nickel monosilicide (NiSi) in Pnma, freestanding 1.11 nm (001) film, 16 atomic layers, both faces Si-terminated and cut 0.59 Å above the next Ni layer, with 5.9 H atoms/nm² adsorbed in an ordered layer on the top face, 300 K, current along [100] by r2SCAN (remark: not checked against measurements) => conductance per unit width in the ballistic limit (Fermi energy shifted by -0.2 eV) 5.10 G₀/nm, conductance per unit width in the ballistic limit (Fermi energy shifted by -0.1 eV) 4.96 G₀/nm, conductance per unit width in the ballistic limit (Fermi energy shifted by +0.1 eV) 6.16 G₀/nm, conductance per unit width in the ballistic limit (Fermi energy shifted by +0.2 eV) 6.10 G₀/nm
free-standing (010) slab of polar orthorhombic (Pca21) HfO$_2$ with 6 cation layers, polar axis c, with 1 × (O replaced by 2 F) on each face per 26 Å² cell by PBEsol on r2SCAN+rVV10 geometries (remark: not checked against measurements; the bare film is only metastable) => ΔE$_{rxn}$ per O exchanged for 2 F (clean-slab reference, HF consumed, H$_2$O formed, negative if favored) -2.431 eV
amorphous In-Ga-Zn oxide (In:Ga:Zn = 2:1:3), Zn atom (bonded to 5 O at 1.95 to 2.25 Å), defect-free, quenched sample 4 by r2SCAN with semicore states (remark: such values missed their lab check; a learned potential made the glass) => ⁶⁷Zn quadrupolar coupling constant C_Q 28.6 MHz
CH$_3$CH$_2$OH* → CH$_3$CH$_2$O* + H* on Ru(0001) with 1.9 nm⁻² of preadsorbed 1,3-cyclohexadiene, 1.59 nm² cell, chd: 1,3-cyclohexadiene by rev-vdW-DF2 (remark: not checked against measurements) => reaction energy with each species adsorbed separately -0.69 eV